Pd7InAs2Te2 (space group I4/mmm) by r²SCAN → unscreened plasma energy of free electrons 4.84 eV, least unscreened plasma energy over polarisations 2.02 eV, lowest plasmon 15.00 eV, plasmonic quality −ε1/ε2 at 633 nm 0.58, sunlight absorbed by an opaque piece 31 %, daylight through a 10 nm film 23 %